Calculated properties

r2SCAN gives MnTe in #225 (+1.5% biaxial strain in (111), no Poisson relaxation) (remark: not the ground state; doubtful: it includes the strain energy of another functional's geometry) an energy relative to the unstrained cell of -33.36 meV/atom. PET-OMAD-S (machine-learned potential) gives Mg3Zn3SSe5 in #8 (+2.25% biaxial strain in (001), no Poisson relaxation) an energy relative to the unstrained cell of 8.948 meV/atom and a mean in-plane stress, positive in tension of 2.566 GPa. PET-OMat-S (machine-learned potential) predicts that In3P2As in #44 (+4.5% [100] uniaxial strain, lateral dimensions fixed) has an energy relative to the unstrained cell of 16.02 meV/atom and a uniaxial stress, positive in tension of 4.007 GPa. PBE predicts that FeTeS in #14 (+1% uniaxial strain parallel to [010]) has an energy relative to the unstrained cell of 1.029 meV/atom and a uniaxial stress, positive in tension of 1.875 GPa. MACE-MPA-0 (machine-learned potential) gives HfTi5N6 in #12 (-1.6% uniaxial strain parallel to [100]) an energy relative to the unstrained cell of 3.214 meV/atom and a uniaxial stress, positive in tension of -6.511 GPa. PET-OMat-S (machine-learned potential) gives In2Ga3As5 in #160 (+2% biaxial strain in (0001), no Poisson relaxation) an energy relative to the unstrained cell of 7.948 meV/atom and a mean in-plane stress, positive in tension of 2.344 GPa. PBE gives RbAlO2 in #33 (under biaxial strain of -3% in the (001) plane) an energy relative to the unstrained cell of 12.17 meV/atom and a mean in-plane stress, positive in tension of -4.321 GPa. MACE-MPA-0 (machine-learned potential) predicts that a sheet of V2O2ClBr (+1.6% biaxial strain in its plane) has an energy relative to the unstrained cell of 4.902 meV/atom and a mean in-plane stress, positive in tension of 2.165 N/m.